Formula, Case, Functional, Remark, Proportion of the valence-band-edge state localised in layer 6 from the bottom [%], CBM at K vs. vacuum (top surface) [eV], Projected weight of the lowest-energy conduction band state on layer 1 from the bottom [%], Projected weight of the lowest-energy conduction band state on layer 2 from the bottom [%], Projected weight of the lowest-energy conduction band state on layer 3 from the bottom [%], Projected weight of the lowest-energy conduction band state on layer 4 from the bottom [%]
a 6-layer stack of WS2 in AbA CaC AbA BcB AbA BcB stacking, "sites lettered from the bottom, anions in capitals", HSE06 on r2SCAN+rVV10 geometries, not checked against measurements, 5, -3.900, 0.00, 100, 0.00, 0.00
6-layer MoS₂ with AbA BcB AbA BcB CaC BcB stacking, "stacking notation starts at the bottom, capitals mark anions", HSE06 on r2SCAN+rVV10 geometries, not checked against measurements, 7, -4.271, 0.00, 0.00, 100, 0.00